PBEsol on r²SCAN geometries run on interstitial W in amorphous MoN, largest-void insertion with ionic relaxation, mean of the per-site values (remark: not checked against measurements; a learned potential made the glass) finished: solution energy with respect to elemental bulk W = 0.31 eV
RPBE on rescaled r²SCAN geometries run on tantalum disilicide in P6222, hexagonal, sulfur trapped by the tantalum vacancy, 5 Si and 1 Ta around the S atom, energy to form the vacancy counted, S2 gas as the S source, removed Ta placed in a pure Ta reservoir (remark: not checked against measurements) finished: solution energy without ZPE correction = 3.97 eV, E_sol incl. r2SCAN ZPE = 4.00 eV
DD-PBE0 on r²SCAN geometries run on interstitial Mo in amorphous GeSe, charge q = +6, E_F − E_VBM = E_g/2, mean of the per-cell minimum-energy sites (remark: not checked against measurements; a learned potential made the glass; an electronic state is unsure) finished: solution energy relative to a free Mo atom = -2.31 eV
RPBE on r²SCAN geometries run on tungsten carbide in P-6m2, hexagonal, potassium on the tungsten site (remark: not checked against measurements; may not be converged with the cell's size) finished: heat of solution of potassium (references: bulk K and bulk W) = 11.05 eV
RPBE on r²SCAN geometries run on Ta4N5 in I4/m, Rh on Ta's site, rich limits set by the pure elements or spontaneous vacancies, ignoring other compounds (remark: not checked against measurements) finished: solution energy of Rh under Ta-rich conditions, relative to bulk Rh = 4.36 eV, solution energy of Rh under N-rich conditions, relative to bulk Rh = 2.59 eV
RPBE on r²SCAN geometries run on niobium nitride (Nb4N3) in I4/mmm, tetragonal, silver on the nitrogen site, lowest-energy inequivalent site (remark: not checked against measurements) finished: Ag impurity formation energy, referenced to bulk Ag and N2 = 7.82 eV
r2SCAN run on rhenium in P63/mmc, hexagonal, substitutional gold dopant (remark: not checked against measurements) finished: Au defect formation energy (reference: elemental bulk Au) = 0.85 eV
PBEsol on rescaled r²SCAN geometries run on RhSi in Pnma, Ar trapped at a vacancy of Si, Ar next to 6 Rh and 4 Si, including the vacancy's formation, Ar taken from Ar gas, removed Si referred to the pure element (remark: not checked against measurements) finished: solution energy without ZPE correction = 7.62 eV, E_sol incl. r2SCAN ZPE = 7.66 eV
optB86b-vdW on r²SCAN geometries run on molybdenum disilicide in I4/mmm, tetragonal, antimony on the molybdenum site (remark: not checked against measurements; may not be converged with the cell's size) finished: heat of solution of antimony (references: bulk Sb and bulk Mo) = 6.82 eV
PBEsol on rescaled r²SCAN geometries run on RuO2 in P42/mnm, interstitial B, most stable site, B next to 4 O, B taken from B2H6 with release of H2 (remark: not checked against measurements; run without spin, though r2SCAN would give the crystal moments) finished: solution energy without ZPE correction = -1.48 eV, E_sol incl. r2SCAN ZPE = -1.76 eV
PBEsol on r²SCAN geometries run on single Ge impurity in carbon-doped silicon oxide (SiCOH) with 25% CH2 bridging, in the 0 charge state, mean over the most stable site of each cell (remark: not checked against measurements; the glass is a bond-switching model) finished: solution energy with respect to elemental bulk Ge = 2.07 eV, solution energy relative to a free Ge atom = -2.08 eV
HSE06 on r²SCAN geometries run on extra W atom in porous OSG (SiCOH) with CH3:Si = 2:3, in the 0 charge state, mean over the most stable site of each cell (remark: not checked against measurements; the glass is a bond-switching model) finished: solution energy relative to a free W atom = -2.31 eV
optB86b-vdW on r²SCAN geometries run on TaN in P-6m2, La on Ta's site (remark: not checked against measurements; a structure wasn't relaxed in its final electronic state; may not be converged with the cell's size) finished: heat of solution of lanthanum (references: bulk La and bulk Ta) = 4.55 eV
r2SCAN run on TiSi2 in Cmcm, Li on Ti's site (remark: not checked against measurements) finished: heat of solution of lithium (references: bulk Li and bulk Ti) = 2.27 eV